{"compound": "Ru₄PtNi", "space_group": "Pm", "system": "atomic ordering with Pm symmetry", "method": "optPBE-vdW", "near-Fermi-level density of states (DOS, window half-width ≈ 0.4 eV) [states/eV per atom]": 1.188}
{"compound": "La₄Ni₈AgPtSb₆", "space_group": "I4̄2m", "method": "r²SCAN", "theoretical density [g/cm3]": 8.728, "mean nearest-neighbor separation [Å]": 2.670, "lattice parameter a [Å]": 6.230, "lattice constant c [Å]": 20.18, "average Pt-site bond length (4 nearest neighbors) [Å]": 2.504}
{"compound": "Fe₂Co₅Ni", "space_group": "I4/mmm", "method": "GGA-PBEsol", "magnetic moment per atom [Bohr magnetons per atom]": 1.7}
{"compound": "HfNi₇", "space_group": "P6̄m2", "method": "r²SCAN", "remark": "doubtful", "modulus of rigidity (Hill average) [GPa]": 62.74, "VRH Young's modulus [GPa]": 170.4, "C11 [GPa]": 286.5, "C12 [GPa]": 166.7, "C13 [GPa]": 144.7, "C33 [GPa]": 317.8}
{"compound": "niobium dioxide", "space_group": "P2₁/c", "method": "HSE", "calculated E_g [eV]": 1.3, "measured": "NbO2 (I41/a): band gap = 0.88 eV"}
{"compound": "krypton", "space_group": "Fm3̄m", "method": "HSE06+D3", "calculated direct gap E_g,dir [eV]": 8.651, "ΔE vs. HCP [meV/atom]": 0.06, "measured": "Kr (solid, Fm-3m): band gap = 11.6 eV (single crystal)"}
{"compound": "Co₂Au₁₀InSn₃", "space_group": "Cm", "system": "spins antiparallel between neighbouring (110) planes", "method": "HSE", "near-Fermi-level density of states (DOS, window half-width ≈ 0.4 eV) [states/eV per atom]": 0.245, "largest atomic spin magnetic moment [Bohr magnetons]": 2.005, "energy difference ΔE relative to the calculation started from ferromagnetic (FM) order [meV per Co atom]": 5.04}
{"compound": "BiInF₆", "space_group": "R3̄", "method": "SCAN", "calculated direct gap E_g,dir [eV]": 5.060}